OH-functionalized amorphous SiO2 at 4.1 OH/nm², etch step (*O)2SiF2 + H(g) → (*O)SiHF2 + *O• (H• breaking the Si-O back bond, from the Si side; once the site has reacted with 1 HF), starting coordination of one Si at the site: 2 F at 1.57, 1.58 Å + 2 O at 1.60, 1.61 Å, scissile bond 1.61 Å, A_cell = 1.45 nm²; HSE06-D3(BJ)//r²SCAN+rVV10 (remark: its electronic state is in doubt; one patch of a glass that a learned potential made; one site of one small amorphous model; other bonds change too; the surface is metastable, as it has a lower form); theoretical post-reaction thin-slab bandgap (products adsorbed, surface states included) 2.73 eV
hydroxylated (001) face of monoclinic-phase HfO2 bearing 7.6 bridging OH groups per square nanometer, C atom (in C7H11HfN; bonded to 3 H and N; one of 2 alike) of the adsorbed product of the step O-H* + O-Hf(C5H5)(NMe2)2* → (O)2Hf(C5H5)(NMe2)* + HNMe2 (earlier: HfCp(NMe2)3 binds at O-H and loses NMe2 as HNMe2), θ = 0.95 nm⁻²; r²SCAN ΔSCF on r²SCAN+rVV10 geometries (remark: its lab check passed, but had no case like this; the product may have lower forms); binding energy Eb of the carbon 1s level with respect to the vacuum level of the surface without adsorbates (calibrated to one measured line) 290.25 eV
amorphous Ga-Zn oxide (Ga:Zn = 1:2), Ga atom (bonded to 4 O; 1.76 Å from the defect) at an O vacancy (charge +2; the missing O was bonded to 1 Ga and 3 Zn; nearest metals Ga at 1.8 Å, Zn at 2.2 Å, Zn at 2.3 Å, Zn at 2.3 Å and Zn at 3.1 Å); HSE06 on r²SCAN geometries (remark: such values missed their lab check; a learned potential made the glass); ⁷¹Ga quadrupolar coupling constant C_Q 23.3 MHz
corundum (aluminium oxide), Si–La defect pair (Si(Al)–La(Al)), charge 0, spin 1/2, about C1 symmetry, nucleus: O with 1 Si at 1.71 Å, 2 Al at 1.83 to 1.93 Å and 1 La at 2.55 Å, 1.71 Å from the atom with the most spin; r²SCAN on HSE06 geometries (remark: this charge is never the stable one; in a test radical the isotropic part was over 25% off the all-electron value); ¹⁷O isotropic hyperfine coupling constant -120 MHz; ¹⁷O dipolar hyperfine coupling T (A∥ = a_iso + 2T) -12.2 MHz
4H-silicon carbide, Si-site Cd (Cd(Si)), 4H polytype, charge -2, on the Si site with 4 C at 1.88 to 1.89 Å, atom: C with 3 Si at 1.81 Å and 1 Cd at 2.15 Å, 2.2 Å from the defect; PBEsol ΔSCF on r²SCAN geometries (remark: such values missed their lab check); carbon 1s core-electron binding energy minus its value at the same site in the defect-free lattice -1.64 eV; C 1s BE shift referenced to the mean over C sites in the pristine host -1.62 eV
tantalum metal (space group Im-3m, cubic), migration of the Br interstitial; r²SCAN + harmonic transition-state theory (remark: not checked against measurements; most of the impurity would be trapped at vacancies, so a measured diffusivity would be lower); base-10 logarithm of the diffusivity D (m²/s) at 100 °C -16.3; base-10 logarithm of the diffusivity D (m²/s) at 400 °C -12.1; base-10 logarithm of the diffusivity D (m²/s) at 800 °C -10.2; diffusion activation energy Q (from the slope of the Arrhenius plot at 400 °C) 0.70 eV; log₁₀[D₀/(m² s⁻¹)] at 400 °C -6.9
Au (space group Fm-3m), cleavage on the (110) plane, cut between atomic planes 1.46 Å apart; r²SCAN+rVV10 on r²SCAN geometries (remark: not checked against measurements); Griffith work of fracture after relaxation in a 1×1 in-plane cell (both fracture surfaces together) 2.85 J/m2; rigid W_sep (both faces together, unrelaxed) 3.00 J/m2; σ_max of the rigid traction–separation curve (estimated at the r²SCAN peak position) 15.9 GPa
a-GaZnO (Ga:Zn = 5:1), Zn atom (bonded to 4 O; to 3 O without the defect; 3.86 Å from the defect) at an O vacancy holding one H (charge -1; as H on metal; the missing O was bonded to 3 Ga; nearest metals Ga at 1.5 Å, Ga at 1.5 Å, Ga at 1.8 Å, Ga at 3.3 Å and Ga at 3.5 Å); DFT-r2SCAN (remark: not checked against measurements; a learned potential made the glass; metals trap two of the electrons; without the cell's charged background, about 0.2 eV higher per unit of positive charge; with the core hole its sign may differ); initial-state Zn 1s core-level shift (CLS) from the mean Zn binding energy in the defect-free film 0.05 eV; initial-state Zn 1s core-level binding energy shift relative to the same atom in the defect-free structure -0.16 eV
H2 adsorbed on Ru(0001) precovered with 5.9 CO per nm², 1.02 nm² cell; rev-vdW-DF2; adsorbate net charge from Bader charge analysis -0.03 e; adsorption-induced work function change -0.03 eV; largest harmonic frequency of the adsorbed species 2388 cm⁻¹
perovskite SrZrO3 with 1 La for Sr and 1 K for Sr in 8 formula units, lowest arrangement found, stress-free, space group Pm, pseudocubic axes a ≤ b ≤ c, single domain at 0 K and fixed strain; r²SCAN+rVV10 with PBEsol's Born charges and ε∞ (remark: not checked against measurements; the cell is polar, so this may be a frozen ferroelectric's response); effective k value along b over ±1 MV/cm 35.1; change in b-axis polarization from 0 to 1 MV/cm, for the stiffer sign of the field 3.01 μC/cm2; ESD at 1 MV/cm along b (stiffer bias polarity) 1.50 J/cm³; field-induced polarization at 1 MV/cm along b in the softer sense 3.02 μC/cm2; dielectric energy density at 1 MV/cm applied in the more easily polarised sense of the b axis 1.50 J/cm³
the first intermediate in the aqueous cleavage of the Ti-O bond of Ti(OH)3-OTi(OH)3 (a cluster model of TiO2) by HF2⁻, 6 further explicit waters, etchant at 1 mol/L, a path on which the metal first binds the new group; at this point: with the bond whole and a new group other than water on the metal; ωB97M-V/SMD//B3LYP-D4; Wiberg index of the scissile Ti–O bond to the leaving group 0.76; net atomic charge of the titanium centre from intrinsic atomic orbitals 1.42 e; q_IAO(leaving O) -0.77 e; WBI of the newly formed Ti–F bond 0.65
zircon-type ZrSiO4, vacancy–vacancy defect pair (V(O)–V(O)), charge -1, spin 1/2, about C2 symmetry, nucleus: Zr with 6 O at 2.23 to 2.32 Å, with the most spin; PBEsol on HSE06 geometries (remark: this charge is never the stable one); Voronoi spin population of the atom 0.586 electrons
subsurface interstitial C under the Si-terminated ZrSi2(021) surface, axes c < a < b, 1.6 C atoms/nm², most stable site 2.58 to 5.16 Å deep; rev-vdW-DF2; largest atomic displacement in the host lattice 0.36 Å; host strain energy E_strain 1.01 eV
rock salt ZnO with Li on 4.17% of the cation sites and B on 4.17% of the cation sites, stress-free, one quasi-random Zn44Li2B2O48 cell; DFT (LDA) (remark: the same calculation in HSE06 missed its lab check); theoretical bandgap energy (counting any defect levels) 1.23 eV
bimolecular gas-phase abstraction step CF3 + SiH2I2 → CHF3 + SiHI2; transition-state theory with Eckart tunneling on ωB97M-V//ωB97X-D3(BJ); log₁₀ reaction probability per collision (100 °C, high-pressure limit) -5.6; log₁₀ reaction probability per collision (200 °C, high-pressure limit) -5.3; log₁₀ reaction probability per collision (300 °C, high-pressure limit) -5.1; log₁₀ reaction probability per collision (400 °C, high-pressure limit) -4.9
ordered Hf0.5Zr0.5O2 (space group Pc, monoclinic), O interstitial (O(i)), spin-polarized, total moment 1 μB at charge state -1 and 0 μB at charge state -2; DD-r²SCAN (remark: one charge is never the lowest (negative U); the host also self-traps holes; such barriers missed their lab check, and real ones can be far lower); ΔEb for h⁺ capture (Marcus), initial charge state -2 0.02 eV
rhombohedral lanthanum aluminum oxide (space group R-3c, rhombohedral), Al-site Sn (Sn(Al)), ground-state configuration in each charge state; DFT-HSE06 (remark: not checked against measurements); (+/-) CTL above the VBM 5.31 eV
Si-Ge bond oxidation of the SiGe model cluster SiH2(OH)-GeH3 by aqueous peroxyacetic acid/HF, 3 further explicit waters, etchant at 1 mol/L, its parts already together, a second alternative to the lowest path found, multistep oxidation; ωB97M-V/C-PCM//B3LYP-D4 (remark: this method missed its lab check; ωB97M-V's barriers for Ge and SiGe are far above those from measured etch rates); ΔG‡(25 °C, largest rise from reactants or any earlier minimum) 100.8 kJ mol⁻¹
V_O near the a-SiO2/β-Ga2O3(-201) interface, site with 3 Ga nearest neighbours, 3.7 Å into β-Ga2O3 from interface 1; DFT-r2SCAN (remark: one site in one model; a metastable level in HSE06; not converged with the cell's size; the same calculation in HSE06 missed its lab check); charge transition level (CTL) +1/0 with the β-Ga2O3 VBM set to zero 1.43 eV
formation of RhH(Me-amd)F(CO) from Rh(Me-amd)(CO) and HF by gas-phase oxidative addition, Me-amd: N,N'-dimethylacetamidinate; ωB97X-D3(BJ); F···H separation in the product after cleavage of this bond 2.71 Å; MBO of the broken F–H bond in the product 0.00; length of the newly formed Rh–F bond in the product 1.95 Å; Mayer bond order of the product's new rhodium–fluorine bond 0.67; length of the newly formed Rh–H bond in the product 1.49 Å; Mayer bond order of the product's new rhodium–hydrogen bond 0.96
cubic indium sesquioxide, Zn–Ti defect pair (Zn(In)–Ti(In)), charge +1, spin 1/2, on the In site with 6 O at a mean 2.19 Å and the In site with 6 O at a mean 2.19 Å, about C1 symmetry, nucleus: O with 4 In at 2.15 to 2.29 Å, 2.66 Å from the atom with the most spin; PBEsol on HSE06 geometries (remark: a lower, rearranged state exists); ¹⁷O isotropic hyperfine coupling constant -7.51 MHz; ¹⁷O dipolar hyperfine coupling T (A∥ = a_iso + 2T) -22.2 MHz; ¹⁷O nuclear quadrupole coupling e²Qq/h -1.43 MHz; Voronoi spin population of the atom 0.140 electrons
cluster of 4 Zn atoms on a WS2 monolayer, no reaction with the surface; rev-vdW-DF2 (remark: the same calculation in r2SCAN+rVV10 missed its lab check); heaped or upright minus flat-lying energy difference -0.10 eV
a-In–Ga–Zn–O with cation ratio In:Ga:Zn = 1:1:4, In atom (bonded to 5 O; 2.85 Å from the defect) at interstitial H (charge -1; as a hydroxyl; nearest metals Zn at 2.3 Å, Zn at 2.7 Å, Zn at 2.7 Å, Ga at 2.8 Å and In at 2.8 Å); DFT-r2SCAN (remark: not checked against measurements; a learned potential made the glass; metals trap two of the electrons, and in HSE06 such forms are almost never as stable as charge +1; includes a lasting rearrangement of the glass; without the cell's charged background, about 0.2 eV higher per unit of positive charge; with the core hole its sign may differ); initial-state In 1s core-level shift (CLS) from the mean In binding energy in the defect-free film -0.24 eV; initial-state In 1s core-level binding energy shift relative to the same atom in the defect-free structure -0.21 eV
cluster of 4 Nb atoms on adsorbate-free Si(100) in the p(2×2) buckled-dimer reconstruction, most stable structure that is 3D or stands on the surface; r²SCAN+rVV10 (remark: may include a change of the surface itself; an atom lies within the surface); smallest Nb-Nb separation within the cluster 2.45 Å; shortest distance to a surface Si atom 2.52 Å; Bader net charge on the supported cluster (positive = electron-deficient) 2.70 e; net spin magnetization of the cluster by Hirshfeld partitioning 0.3 Bohr magnetons; cluster adhesion energy referenced to the unrelaxed gas-phase cluster in its supported shape (positive means bound) 15.21 eV